Computed values

1. GeHg₃Se₄ [C2, No. 5]: rVV10 V/N 28.6 Å³/atom
2. HfSnS2Se2 [Pm]: r²SCAN (remark: doubtful: it includes the strain energy of another functional's geometry) ΔHf -1.02 eV per atom